DFT results

An O atom (bonded to 2 In and 1 Ga at 1.87 to 2.10 Å) (the higher in coupling of 2 such) in amorphous In-Ga oxide (In:Ga = 2:1) (defect-free, quenched sample 6) was studied in HSE06 on r2SCAN geometries (remark: such values missed their lab check; a learned potential made the glass), where its quadrupole coupling C_Q of ¹⁷O equals 4.92 MHz.
An O atom (bonded to 1 In and 2 Ga at 1.83 to 2.18 Å) in a-In–Ga–Zn–O with cation ratio In:Ga:Zn = 1:1:4 (defect-free, quenched sample 6) was studied in HSE06 on r2SCAN geometries (remark: such values missed their lab check; a learned potential made the glass), where its quadrupole coupling C_Q of ¹⁷O equals 4.47 MHz.
Within LAK on r2SCAN geometries, an O atom (neighbours Zn at 1.95 Å (which has 4 O), Zn at 1.97 Å (4 O), In at 2.09 Å (6 O), In at 2.47 Å (5 O); 2.95 Å from the defect) at an O vacancy holding one H (charge +1; as H on metal; the missing O was bonded to 1 In and 2 Zn; nearest metals Zn at 1.7 Å, Zn at 1.9 Å, In at 2.2 Å, Zn at 3.3 Å and Zn at 3.5 Å) in amorphous In-Zn oxide (In:Zn = 1:1) (remark: such values missed their lab check; a learned potential made the glass; the sign means little, as η is near 1) is found to have a quadrupole coupling C_Q of ¹⁷O of 2.18 MHz and a field-gradient asymmetry η of 0.72.
Within LAK on r2SCAN geometries, an O atom (bonded to 2 In and 1 Ga; 3.55 Å from the defect) at an O vacancy with one H 4.3 Å away (charge -1; as H on metal; the missing O was bonded to 1 In and 2 Ga; the metals nearest to the vacant site are Ga at 1.6 Å, Ga at 1.7 Å, In at 1.8 Å, Ga at 2.7 Å and Ga at 4.2 Å) in amorphous In-Ga-O with In:Ga = 1:1 (remark: such values missed their lab check; a learned potential made the glass; metals trap two of the electrons, and in HSE06 such forms are almost never as stable as charge +1) is found to have a quadrupole coupling C_Q of ¹⁷O of 4.52 MHz.